Computed values

fluorinated α-Al2O3(0001), with 15.3 bridging F per nm², recoil ejection of F from the surface, one trajectory with 9.357 eV imparted along the outward normal to the topmost atom, F, held to the surface by 2 F-Al bonds, 1.37 nm² surface cell at 0 K / r2SCAN molecular dynamics / local magnetic moment in the atomic spheres of the F at 5.65 fs: 0.00 μB / local magnetic moment in the atomic spheres of the F at 11.98 fs: 0.00 μB / local magnetic moment in the atomic spheres of the F at 18.1 fs: 0.00 μB / local magnetic moment in the atomic spheres of the F at 26.81 fs: 0.00 μB / local magnetic moment in the atomic spheres of the F at 37.33 fs: 0.28 μB / local magnetic moment in the atomic spheres of the F at 49.78 fs: 0.41 μB
Si0.5Ge0.5(100)-(2×1), with one H on each dimer atom, then modified (H replaced by F: 1.6 per nm²), recoil ejection of F from the surface, 6.783 eV primary knock-on atom F in the topmost position, 1 F–Si bond to the slab, directed along the normal toward vacuum, 1.22 nm² cell, 0 K, one simulation / r2SCAN molecular dynamics / local magnetic moment in the atomic spheres of the F at 6.78 fs: 0.00 μB / local magnetic moment in the atomic spheres of the F at 14.9 fs: 0.00 μB / local magnetic moment in the atomic spheres of the F at 23.9 fs: 0.00 μB / local magnetic moment in the atomic spheres of the F at 35.9 fs: 0.43 μB / local magnetic moment in the atomic spheres of the F at 49.4 fs: 0.48 μB / local magnetic moment in the atomic spheres of the F at 65.9 fs: 0.52 μB